DFT results

* K2MgO2 (Immm, orthorhombic): MACE-MPA-0 (machine-learned potential) Hill-averaged shear modulus G_H 11.79 GPa, Young's modulus (Voigt–Reuss–Hill average) 31.66 GPa, Poisson's ratio (Voigt–Reuss–Hill average) 0.342, longitudinal acoustic velocity (polycrystalline average) 4.531 km/s, polycrystalline shear wave velocity 2.221 km/s, elastic-constant Debye temperature T_D 279.9 K